Calculated properties

Q: What does DFT (PBEsol) give for Cs2MgCdAg2S4 in C222 (on the lattice of Cs2MgZnAg2S4)?
A: The onset of the high-absorption region (α ≥ 10/μm) is 3.063 eV, the reflectance at 589 nm is 20.37 %, the n(589 nm) is 2.645, the 589 nm extinction coefficient is 0.005, the n(193 nm) is 1.777 and the 193 nm extinction coefficient is 1.608.